DFT results

DFT (r2SCAN) run on Fe2Al2N [P-4m2] finished: volume = 12.1 Å³ per atom
r2SCAN+rVV10 run on PtSbI [P4₂/mmc] finished: volume = 29.6 Å³ per atom
DFT (r2SCAN) run on BiSc₃Ti₅O₁₆ (bismuth scandium titanium oxide) [C2/m] finished: density = 4.35 g/cm³, energy above competing phases = 44 meV/atom, cohesive energy = 6.58 eV/atom
DFT (r2SCAN) run on Cu₃Ga intermetallic [Pmmn] finished: shear modulus = 48 GPa, Young's modulus = 130 GPa
DFT-PBEsol run on rhenium triboride [P-6m2] finished: volume = 8.3 Å³ per atom
DFT (r2SCAN) run on HfMoN (hafnium molybdenum nitride) [P4/nmm], V_N[0] finished: change of the net moment by a vacancy = 0.00 μB
DFT (r2SCAN) run on LiMg₂IrAg₂ intermetallic [P-3m1], (01-12) face (remark: on (01−12), next to Ir) finished: barrier to splitting gaseous CH4 in r2SCAN = 0.86 eV, transition-state energy for splitting CH4 in r2SCAN = 0.86 eV, energy of CH4's fragments side by side in r2SCAN = 0.16 eV
HSEsol run on Mg₃Zn₈AlTe₁₂ (magnesium zinc aluminum telluride) [P1] finished: volume = 29.4 Å³ per atom
DFT-PBEsol run on Nd₂TbTaN₄ (neodymium terbium tantalum nitride) [C2/c] (remark: 4f moments left out) finished: magnetic moment = 0.00 μB per atom
DD-RSH-CAM with spin-orbit coupling run on Li₂HgGeO₄ [Pmn2₁] finished: calculated excess of the least direct gap over the band gap by DD-RSH-CAM = 0.52 eV
r2SCAN+rVV10 run on neodymium oxide chloride [P4/nmm] finished: density = 5.90 g/cm³, energy above competing phases = -204 meV/atom
DFT (r2SCAN) run on Mn₄Co₃ intermetallic [R-3] finished: calculated band gap = 0.00 eV
r2SCAN+rVV10 run on Sr₂Cd₂As₃ (strontium cadmium arsenide) [C2/m] finished: bulk modulus = 52 GPa
DFT (r2SCAN) run on CsTi12Mo3C12O6 [P-62m] finished: volume = 12.1 Å³ per atom
r2SCAN+rVV10 run on Ga2Te3 [C2221], (310) surface finished: ionization energy = 5.44 eV
DFT (r2SCAN) run on Th₃AsN₃ [R-3] finished: density = 8.85 g/cm³, energy above competing phases = 14 meV/atom, cohesive energy = 6.81 eV/atom
r2SCAN+rVV10 run on In7GaP8 [F-43m] finished: bulk modulus = 72 GPa
DFT (r2SCAN) run on YPt₈Cu₄ intermetallic [I4/mmm], (001) face finished: surface energy = 1.69 J/m²
DFT (r2SCAN) run on Mn₂FeGe (manganese iron germanide) [F-43m], (331) face finished: surface energy = 1.67 J/m²
DFT (r2SCAN) run on K₂Zn₃H₈ (potassium zinc hydride) [P2₁/c] finished: magnetic moment = 0.00 μB per atom
DFT (r2SCAN) run on vanadium(IV) sulfide [I-4m2] finished: volume = 18.3 Å³ per atom
hybrid DFT (HSE06) run on Cu6Zn7Al4Se16 [P1] finished: calculated least direct gap = 1.77 eV
DFT (r2SCAN) run on Co5Ga4Ge [R-3m] finished: density = 9.17 g/cm³, energy above competing phases = 32 meV/atom, cohesive energy = 4.03 eV/atom, states at Fermi level = 0.25 per eV per atom
the study of doping limits (r2SCAN, against HSE06's band edges) run on Cs3La4AgTe8 [R3m] finished: n-type doping limit below the conduction-band bottom = 0.79 eV